Calculations on the reaction Hf(NMe2)4 → Hf(NMe2)3* + NMe2* (Hf(NMe2)4 = tetrakis(dimethylamido)hafnium) at a full inhibitor layer of aniline (bound by aniline → C6H6N* + ½ H2; 1.9 per nm²) on bare Ru(0001) (1.57 nm² cell, gas at 10 Pa) with transition-state theory on r²SCAN+rVV10 (remark: not checked against measurements; from a constrained structure, not a true saddle; with estimated vibrations) yield a log10 of the net rate per site in s⁻¹ at 150 °C, ignoring competing reactions of -9.3, a log10 of the net rate per site in s⁻¹ at 250 °C, ignoring competing reactions of -8.8 and a log10 of the net rate per site in s⁻¹ at 350 °C, ignoring competing reactions of -8.6. Calculations on an In atom (bonded to 5 O; 2.72 Å from the defect) at interstitial H (charge -1; as a hydroxyl; nearest metals Zn at 2.4 Å, Zn at 2.5 Å, In at 2.5 Å, In at 2.6 Å and In at 2.7 Å) in a-InZnO (In:Zn = 1:1) with DFT (r2SCAN) (remark: not checked against measurements; a learned potential made the glass; it may ionize in a larger cell; metals trap two of the electrons, and in HSE06 such forms are almost never as stable as charge +1; includes a lasting rearrangement of the glass; without the cell's charged background, about 0.2 eV higher per unit of positive charge; with the core hole its sign may differ) yield an In 1s binding energy shift in the initial-state approximation, relative to the In mean in the pristine film of 0.01 eV and an initial-state In 1s core-level binding energy shift relative to the same atom in the defect-free structure of -0.28 eV.